Computed values

Within LDA, a neutral indium-on-phosphorus antisite defect (InP) (site 3 of 3) in trigonal In5AlN3P3 (P3m1) (36 atoms/cell) is found to have a density of electronic states g(E) within roughly 0.4 eV on either side of the Fermi level of 0.162 states/eV per atom.
Within HSE06, monoclinic NbW3Co4Ge4 (Pm) is found to have a density of electronic states g(E) within roughly 0.4 eV on either side of the Fermi level of 0.373 states/eV per atom.
Within LDA, the neutral boron self-interstitial (B_i) in rhombohedral Mg2Ni3B (R-3m) (24 atoms/cell) is found to have a density of electronic states g(E) within roughly 0.4 eV on either side of the Fermi level of 0.416 states/eV per atom.
A neutral tin vacancy (VSn) (site 2 of 3) in tetragonal Ca2CoSn8 (P4/mmm) (33 atoms/cell) was studied in HSE06, where its density of electronic states g(E) within roughly 0.4 eV on either side of the Fermi level equals 0.383 states/eV per atom.
Mn substituting for Cu in L10 AuCu (P4/mmm) (1 in 16) was studied in PBEsol, where its density of electronic states g(E) within roughly 0.4 eV on either side of the Fermi level equals 0.310 states/eV per atom, its near-EF spin polarization equals -9.10 %, its total spin moment per cell equals 4.236 μ_B and its largest atomic spin magnetic moment equals 3.895 μ_B.
A neutral Ga vacancy in Y2GaSi2 (P4/mbm) (30-atom cell) was studied in HSE06, where its density of electronic states g(E) within roughly 0.4 eV on either side of the Fermi level equals 0.294 states/eV per atom.
A rhodium atom occupying an yttrium lattice site (RhY) in AlB2-type YB2 (1 out of 8) was studied in PBEsol, where its density of electronic states g(E) within roughly 0.4 eV on either side of the Fermi level equals 0.269 states/eV per atom.
monoclinic Sc4BiSe2 (P2_1/m) was studied in PBEsol, where its density of electronic states g(E) within roughly 0.4 eV on either side of the Fermi level equals 0.657 states/eV per atom.